Computed values

We ran LAK on r²SCAN geometries on an O atom (bonded to 4 Zn; 2.76 Å from the defect) at an O vacancy holding two H (charge +2; as one H on metal and a hydroxyl; the missing O was bonded to 2 In and 1 Zn; nearest metals In at 2.0 Å, Zn at 2.5 Å, Zn at 2.8 Å, Zn at 3.7 Å and Ga at 4.0 Å) in a-InGaZnO4 at a low density of 4.75 g/cm³ (remark: such values missed their lab check; a learned potential made the glass; includes a lasting rearrangement of the glass) and found that its electric quadrupole coupling constant C_Q of the O-17 nucleus is 2.26 MHz.